low quartz (silica), point defect Tc_Si, charge -1, spin 2, about C2 symmetry, nucleus: Tc with 4 O at 1.93 to 1.97 Å, part of the defect and with the most spin | HSE06 (remark: transition-metal guests' couplings missed their lab check; the orbital term is left out, and may be large) | principal value of A(⁹⁹Tc) smallest in magnitude: -77.6 MHz | intermediate-magnitude principal value of the ⁹⁹Tc hyperfine tensor: -105 MHz | ⁹⁹Tc HFC tensor principal component (largest in magnitude): -122 MHz | core-polarisation contribution to the ⁹⁹Tc Fermi contact term: -72.3 MHz